DFT results

| crystal | space group | method | ΔEf [eV atom⁻¹] |
|---|---|---|---|
| triclinic BaVF₆ | P1̄ | r²SCAN+U | -3.56 |
| orthorhombic BaAl₄S₇ | Pmn2₁ | r2SCAN | -1.53 |
| delta-manganese orthogermanate | - | r²SCAN+U | -1.99 |
| orthorhombic YMnPb₂ | Pbam | r2SCAN | -0.33 |